First-principles data

harmonic transition-state theory on optB88-vdW//rev-vdW-DF2 run on the reaction Zn(C2H5)2* → Zn(C2H5)* + C2H5* on Ir(111) precovered with 6.8 Cl per nm², 1.03 nm² cell (remark: the same calculation in rev-vdW-DF2 missed its lab check on clean surfaces' barriers; the saddle is mainly another motion than the bond's breaking; may be too fast, as any rise to the separated fragments isn't counted) finished: log10 of the unblocked reaction probability per gas-surface encounter at 300 °C (no blocking by the layer) = 0.0
harmonic transition-state theory on r2SCAN+rVV10//rev-vdW-DF2 run on elementary step MoO₂I₂* → MoO₂I* + I* on I-covered Mo(321) with 5.4 preadsorbed I atoms per nm², 1.11 nm² cell (remark: the same calculation in rev-vdW-DF2 missed its lab check on clean surfaces' barriers; the saddle has no imaginary mode on a rigid slab; the layer rearranges into a higher form than its reference, and a lower one may exist; may be too fast, as any rise to the separated fragments isn't counted) finished: log10 of the unblocked reaction probability per gas-surface encounter at 300 °C (no blocking by the layer) = 0.0
harmonic transition-state theory on r2SCAN+rVV10//rev-vdW-DF2 run on reaction Co(iPr-dad)2* → Co(CH3CH(CH3)NCHCNCH(CH3)CH3)(iPr-dad)* + H* on Co/Si-terminated CoSi(100) precovered with 14.1 Si per nm², 1.56 nm² cell, iPr-dad: 1,4-diisopropyl-1,4-diazabutadiene (remark: the same calculation in rev-vdW-DF2 missed its lab check on clean surfaces' barriers; the surface itself rearranges; the slab's lower magnetic state isn't used; may be too fast, as any rise to the separated fragments isn't counted) finished: log10 of the fraction of gas-phase collisions with the surface that lead to reaction at 300 °C = -4.1
harmonic transition-state theory on optB88-vdW//rev-vdW-DF2 run on Rh(hfac)(CO)₂* → Rh(hfac)(CO)* + CO* on Rh(211) at 5.6 Al per nm² precoverage, 1.78 nm² cell, hfac: hexafluoroacetylacetonate (remark: the same calculation in rev-vdW-DF2 missed its lab check on clean surfaces' barriers; may be too fast, as any rise to the separated fragments isn't counted) finished: log10 of the fraction of gas-phase collisions with the surface that lead to reaction at 300 °C = 0.0